First-principles data

Formula	Symmetry	Method	Volume-normalised absorption cross-section of a small spherical particle in water over 400–700 nm [μm²/μm³]	Volume-normalised absorption cross-section of a small spherical particle in water over 700–1350 nm [μm²/μm³]
ZrAuZn₃	P2₁/m	r2SCAN meta-GGA	15	5.0
Ti₃Ni₂Al₃	P6̄2m	r2SCAN meta-GGA	15	3.8